HSE06 run on Ba₃Sr₃Ca in No. 176 finished: calculated energy gap = 0.00 eV
HISS run on (112̄0)-oriented LiNbO3-type magnesium metatitanate surface, film thickness 7.6 Å finished: E_vac − E_CBM = 3.14 eV
r²SCAN+SOC run on (112̄0)-oriented CaYCu₂Ge₂ surface in No. 164, film thickness 4.2 Å finished: work function Φ = 3.21 eV
PET-OMat-S (machine-learned potential) run on V3B2 in P4/mbm, Pb substituting for V (6-fold site), 1 in 18 finished: substitution energy = 6.68 eV
HSE06 run on Zr2TaMoC4 in P1, neutral Ta-on-Mo antisite, 32-atom cell, from the pure elements (remark: doubtful: it includes the strain energy of another functional's geometry) finished: defect formation enthalpy ΔH_f = -2.09 eV
HSE12s run on RbKAg2Te2 in P-3m1, (11-20) surface, 9.5 Å film finished: ionisation energy = 4.90 eV
PBEsol run on RbLuO₂ in No. 194 finished: static dielectric constant κ = 14.5
PBEsol run on RuCo2Ni2Al5 in P4mm, (110) surface, 6.2 Å film (remark: doubtful: the cells may be in different spin or electronic states, so their differences needn't come from the stated change) finished: spin polarisation of the electronic states near the Fermi level = -2.03 %
HSE06 run on (010)-oriented Sc₆Zn₅Sn surface in No. 65, film thickness 14.2 Å (remark: doubtful: it includes the strain energy of another functional's geometry) finished: surface energy γ = 1.52 J m⁻²
HISS+SOC run on GaAlSe₃ in No. 36, freestanding sheet, layer count 1 finished: calculated minimum direct energy gap = 3.334 eV
r2SCAN run on (010)-oriented Cd₂HgSeTe₂ surface in No. 36, film thickness 3.9 Å finished: E_vac − E_CBM = 3.76 eV
r2SCAN run on InSn₃, thin (0001)-oriented layer, roughly 11 Å in thickness, outermost In sites occupied by Pb finished: work function Φ = 4.06 eV
HSE06 run on (112̄0)-oriented TiTaW surface in No. 156, film thickness 6.8 Å finished: calculated energy gap = 0.00 eV
LDA run on Fr2AgInCl6 in Fm-3m, neutral Fr vacancy, 40-atom cell, from the pure elements (remark: doubtful: it includes the strain energy of another functional's geometry) finished: defect formation enthalpy ΔH_f = 5.15 eV
r2SCAN run on In3Ga3P2As4 in Pm finished: bulk modulus K = 68 GPa
HISS run on HfSn2S3Se3, neutral Sn-on-Se antisite (next to 2 Hf and 1 Sn) in a sheet, 27-atom cell (remark: doubtful) finished: ionisation energy = 5.56 eV
r2SCAN run on (101̄0)-oriented KSrBi surface in No. 194, film thickness 5.1 Å finished: work function Φ = 3.30 eV
r2SCAN run on Sr₃Ag₈In₃ in No. 12 finished: length of lattice vector a = 15.00 Å, cell parameter along the b axis = 9.906 Å, lattice parameter c = 4.764 Å
LDA run on cadmium diphosphide in No. 33, aluminum on the cadmium site, 1 out of 8 (remark: doubtful: it includes the strain energy of another functional's geometry) finished: substitution energy = 0.15 eV
r2SCAN run on GeSi₃C₃Sn in No. 5, neutral missing carbon atom (site 4 of 4), 32-atom host supercell, chemical potentials taken from the elemental phases finished: defect formation enthalpy ΔH_f = 2.55 eV
r2SCAN run on (100)-oriented ordered CdSe₀.₄Te₀.₆ surface in No. 44, film thickness 6.7 Å finished: surface energy γ = 0.32 J m⁻²
HSE06 run on WC-type molybdenum monocarbide, bismuth on the molybdenum site, 1 out of 18 finished: density of electronic states g(E) within roughly 0.4 eV on either side of the Fermi level = 0.187 states/eV per atom
r²SCAN+D3(BJ) run on ordered ZrI₂.₅Cl₀.₅ in No. 38, tellurium on the iodine site (site 2 of 3), 5% Te doping finished: length of lattice vector a = 6.522 Å, cell parameter along the b axis = 12.77 Å, lattice parameter c = 7.184 Å, average nearest-neighbor distance at the 2-coordinate dopant site = 2.783 Å, relative change in volume per atom = -0.742 %
HSE06 run on (112̄0)-oriented MgCd₂STe₂ surface in No. 156, film thickness 6.6 Å finished: surface energy γ = 0.29 J m⁻²
PBEsol run on Ba₂Ru₇O₁₈ in No. 2, cobalt on the ruthenium site (site 3 of 4), 1 out of 7 finished: density of electronic states g(E) within roughly 0.4 eV on either side of the Fermi level = 0.650 states/eV per atom, spin polarisation of the electronic states near the Fermi level = -1.02 %, net μ_spin per cell = 1.145 μ_B, maximum local spin moment = 0.327 μ_B
PET-OMat-S (machine-learned potential) run on MnPd5As in P4/mmm, neutral Mn interstitial, 28-atom cell, from the pure elements finished: defect formation enthalpy ΔH_f = 0.41 eV
PBEsol run on ScPtAgIn, thin (110)-oriented layer, with a thickness of about 12 Å finished: work function Φ = 4.17 eV
HISS run on AuAg₂ in No. 139, neutral silver on the gold site, supercell size: 27 atoms finished: density of electronic states g(E) within roughly 0.4 eV on either side of the Fermi level = 0.242 states/eV per atom
HSE06 run on rubidium tetrabromoaurate(III) in No. 14, (001) surface plane, film thickness 8.7 Å finished: calculated energy gap = 2.60 eV
mBEEF run on MgPtAs in No. 216 finished: density of electronic states g(E) within roughly 0.4 eV on either side of the Fermi level = 0.415 states/eV per atom
PBEsol run on RhPt₃In, thin (001)-oriented layer, t_film ≈ 8 Å, surface ∥ parent {110}_tet, Al replacing the outermost In finished: mean distance to the closest neighbouring atom = 2.664 Å, z_max − z_min of the atomic positions = 5.748 Å, d_NN between a substituted site and the rest of the film = 2.573 Å
HISS run on (112̄0)-oriented Sr₂AuN surface in No. 166, film thickness 7.6 Å finished: calculated energy gap = 1.15 eV